Calculations on W4Tc (I4/m, tetragonal) with revTPSS yield a ρ_calc of 18.00 g/cm³ and a D(E_F) of 0.69 per eV per atom. Calculations on CaCo2P2 (P-3m1, trigonal) with r²SCAN yield a ρ_calc of 4.69 g/cm³, an E_compound − E_competing phases of 95 meV atom⁻¹, a cohesive energy per atom of 4.42 eV atom⁻¹ and a D(E_F) of 0.68 per eV per atom. Calculations on AlMo4N5 (I4/mmm, tetragonal) with r²SCAN yield a ρ_calc of 8.23 g/cm³, an E_compound − E_competing phases of 274 meV atom⁻¹, a cohesive energy per atom of 5.49 eV atom⁻¹ and a D(E_F) of 0.45 per eV per atom. With r2SCAN+rVV10, we obtain for CuGaGeP3 (P2221) a ρ_calc of 4.37 g/cm³, an E_compound − E_competing phases of 48 meV atom⁻¹, a cohesive energy per atom of 3.87 eV atom⁻¹ and a D(E_F) of 0.24 per eV per atom. With GGA-PBEsol, we obtain for Ti4Mn3Ga (Im-3m, cubic) a ρ_calc of 6.63 g/cm³, an E_compound − E_competing phases of 65 meV atom⁻¹ and a D(E_F) of 1.06 per eV per atom. Calculations on CrV2O2F4 (Pmn21, orthorhombic) with r2SCAN+U yield a ρ_calc of 4.29 g/cm³ and an E_compound − E_competing phases of 42 meV atom⁻¹. Calculations on TiSb2 (I4/mcm) with r2SCAN+D4 yield a ρ_calc of 7.53 g/cm³, an E_compound − E_competing phases of -47 meV atom⁻¹ and a D(E_F) of 0.18 per eV per atom. Calculations on WFe4B2P (I4/mcm, tetragonal) with r²SCAN yield a ρ_calc of 9.08 g/cm³, an E_compound − E_competing phases of 170 meV atom⁻¹, a cohesive energy per atom of 5.46 eV atom⁻¹ and a D(E_F) of 0.28 per eV per atom. With r2SCAN+rVV10, we obtain for TiPt3Sb5 (P63/mmc, hexagonal) a ρ_calc of 10.46 g/cm³, an E_compound − E_competing phases of 370 meV atom⁻¹, a cohesive energy per atom of 4.41 eV atom⁻¹ and a D(E_F) of 0.53 per eV per atom. With r2SCAN+rVV10, we obtain for CaCdVO3Te (P21, monoclinic) a ρ_calc of 5.13 g/cm³, an E_compound − E_competing phases of 80 meV atom⁻¹, a cohesive energy per atom of 5.06 eV atom⁻¹ and a D(E_F) of 0.10 per eV per atom. Calculations on Ru3O4 (P2/m, monoclinic) with r²SCAN yield a ρ_calc of 7.97 g/cm³, an E_compound − E_competing phases of 70 meV atom⁻¹, a cohesive energy per atom of 5.27 eV atom⁻¹ and a D(E_F) of 0.48 per eV per atom. Calculations on GdCu3O3 (Pnna, orthorhombic) with r²SCAN yield a ρ_calc of 6.79 g/cm³, an E_compound − E_competing phases of 30 meV atom⁻¹ and a cohesive energy per atom of 5.09 eV atom⁻¹. With r2SCAN+rVV10, we obtain for Tm2GeTe4 (P2/c) a ρ_calc of 6.98 g/cm³ and an E_compound − E_competing phases of 29 meV atom⁻¹. Calculations on Au2GaSi2 (C2/m, monoclinic) with r²SCAN yield a ρ_calc of 9.04 g/cm³, an E_compound − E_competing phases of 19 meV atom⁻¹, a cohesive energy per atom of 3.88 eV atom⁻¹ and a D(E_F) of 0.17 per eV per atom. With r²SCAN, we obtain for W2FeSn (Pmmm, orthorhombic) a ρ_calc of 12.53 g/cm³, an E_compound − E_competing phases of 91 meV atom⁻¹, a cohesive energy per atom of 5.87 eV atom⁻¹ and a D(E_F) of 0.50 per eV per atom. With r2SCAN+U, we obtain for Zn2CoO4 (I-42d, tetragonal) a ρ_calc of 4.94 g/cm³. With r2SCAN+rVV10, we obtain for Y2Ni2S5 (Cmcm, orthorhombic) a ρ_calc of 4.40 g/cm³, an E_compound − E_competing phases of 122 meV atom⁻¹ and a cohesive energy per atom of 5.22 eV atom⁻¹. Calculations on PtAu2CrO6 (P2, monoclinic) with r2SCAN+U yield a ρ_calc of 9.99 g/cm³, an E_compound − E_competing phases of 33 meV atom⁻¹ and a D(E_F) of 0.25 per eV per atom. With r2SCAN+U, we obtain for NaGaCr2O4 (R3m, rhombohedral) a ρ_calc of 4.85 g/cm³, an E_compound − E_competing phases of 56 meV atom⁻¹ and a D(E_F) of 0.04 per eV per atom. Calculations on Cu2IrO5 (C2/c) with r²SCAN yield a ρ_calc of 8.10 g/cm³, an E_compound − E_competing phases of 46 meV atom⁻¹, a cohesive energy per atom of 4.36 eV atom⁻¹ and a D(E_F) of 0.30 per eV per atom. With r²SCAN, we obtain for RaAg2Au4 (P42/mnm, tetragonal) a ρ_calc of 13.18 g/cm³, an E_compound − E_competing phases of 96 meV atom⁻¹, a cohesive energy per atom of 3.26 eV atom⁻¹ and a D(E_F) of 0.30 per eV per atom. Calculations on ZrAg4As3 (Pm, monoclinic) with r2SCAN+rVV10 yield a ρ_calc of 8.31 g/cm³, an E_compound − E_competing phases of 46 meV atom⁻¹, a cohesive energy per atom of 3.81 eV atom⁻¹ and a D(E_F) of 0.21 per eV per atom. Calculations on Bi3NbO5 (Pca21, orthorhombic) with r2SCAN+rVV10 yield a ρ_calc of 8.25 g/cm³, an E_compound − E_competing phases of 99 meV atom⁻¹, a cohesive energy per atom of 4.91 eV atom⁻¹ and a D(E_F) of 0.05 per eV per atom. With r²SCAN, we obtain for Ba3Sn3Bi4 (P21/m, monoclinic) a ρ_calc of 6.88 g/cm³, an E_compound − E_competing phases of 43 meV atom⁻¹, a cohesive energy per atom of 3.15 eV atom⁻¹ and a D(E_F) of 0.23 per eV per atom.